Crystal	Space group	Case	Method	Density of states within about 0.4 eV of the Fermi energy [states/eV per atom]
La2Pt3AgSi4	P-4m2, no. 115	-	vdW-DF3-opt2	0.436
gamma-titanium aluminide	P4/mmm, no. 123	copper at the aluminum position, 1 in every 16 substituted	HSE06	0.610